DFT results

| formula | system | method | Hirshfeld charge on the Co in the first reactant [e] | H-O distance (reacting bond in the second reactant) [Å] | H-O Mayer bond order (reacting bond in the second reactant) |
|---|---|---|---|---|---|
| gas-phase reaction CoCp(CO) + B(OH)(OSiH3)2 → CoH(OB(OSiH3)2)Cp(CO) | second reactant: a molecular model of boron's hydroxyl; surface modeled: silica | ωB97X-D3(BJ) | 0.15 | 0.96 | 0.91 |